Al₂BiSbTe₄ [P2/m], on the lattice of Al2BiAsTe4 by hybrid DFT (HSE06) => density of states within about 0.2 eV of the Fermi level 0.344 states/eV per atom